| Crystal | Case | Functional | Bi Bader charge [e] | Hirshfeld-partitioned spin magnetization on Bi [μB] | Spin moment of the whole cell (N↑ − N↓) [μB] | Shortest Bi-O distance [Å] |
|---|---|---|---|---|---|---|
| one Bi atom on free-standing graphene with a six-atom hole (one ring) whose 6 rim atoms are replaced by O | where it lands | r2SCAN+rVV10 | 0.05 | 2.83 | 3 | 3.79 |